β-gallia [No. 12], Ni atom occupying a Ga lattice site, charge 0, spin 1/2, on the Ga site with 6 O at a mean 2.00 Å, about C1 symmetry, nucleus: Ni with 6 O at 1.89 to 2.12 Å, part of the defect and with the most spin by r2SCAN on HSE06 geometries (remark: not checked against measurements) -> ⁶¹Ni quadrupole coupling constant -41.4 MHz